First-principles data

[PBEsol] Ag6NiF8 (space group R-3): lattice parameter a = 7.050 Å, unit cell dimension c = 13.90 Å